Simulation summary

compound	case	functional	remark	smallest-magnitude principal value of the HFC tensor A(¹³⁹La) [MHz]	principal ¹³⁹La hyperfine coupling of second-largest magnitude [MHz]	lanthanum-139 principal hyperfine constant Azz (largest in magnitude) [MHz]
A-type La2O3	C-for-La substitution, charge +3, spin 1, about C1 symmetry, nucleus: La with 7 O at 2.32 to 2.70 Å, 2.7 Å from the atom with the most spin	HSE06	a lower, rearranged state exists; not fully relaxed; the isotropic part lacks core polarization	-17.2	-17.2	23.4